Calculated properties

crystal & case & method & remark & stable charge state at the VBM of 4H-SiC [e] & stable charge state for E_F at the 4H-SiC conduction band minimum [e] \\
\hline
Sb on Si's site with added H near the interface of nitrided SiO2 on the polar faces of 4H-SiC & 3.1 Å into the 4H-SiC from interface 1, the Si face, (0001), of 4H-SiC against nitrided SiO2 & TASK & one site in one model; shallow levels aren't counted; its depth differs with its charge & 2 & 0.00 \\